Computed values

quadruple perovskite Ru4Cu3PrO12 by r2SCAN+U -> Cu–O nearest-neighbor distance 1.97 Å, Ru–O nearest-neighbor distance 2.00 Å, Pr–O nearest-neighbor distance 2.63 Å
Na5SiP3 (P21/c) by r2SCAN -> Si–P nearest-neighbor distance 2.26 Å, Na–P nearest-neighbor distance 2.84 Å
KAgPaSe3 (Cmcm) by r2SCAN+rVV10 -> Ag–Se nearest-neighbor distance 2.60 Å, Pa–Se nearest-neighbor distance 2.89 Å, K–Se nearest-neighbor distance 3.29 Å
C9H10N2O4 (P-1, triclinic) by r2SCAN+rVV10 -> smallest carbon–carbon separation d_min 1.37 Å
AlCo2Ge (P4/mmm, tetragonal) by r2SCAN -> Co–Ge nearest-neighbor distance 2.44 Å, Co–Al nearest-neighbor distance 2.50 Å
Ga8Pt2Rh (C2/m, monoclinic) by r2SCAN -> Rh–Ga nearest-neighbor distance 2.49 Å, Pt–Ga nearest-neighbor distance 2.54 Å
BeNa4Br6 (Cc, monoclinic) by r2SCAN+rVV10 -> Be–Br nearest-neighbor distance 2.18 Å, Na–Br nearest-neighbor distance 2.77 Å
Cu2C5NH4SBr (Pc, monoclinic) by r2SCAN -> H–C nearest-neighbor distance 1.08 Å, N–C nearest-neighbor distance 1.34 Å, smallest carbon–carbon separation d_min 1.38 Å, C–S nearest-neighbor distance 1.77 Å, N–Cu nearest-neighbor distance 1.98 Å, Cu–S nearest-neighbor distance 2.19 Å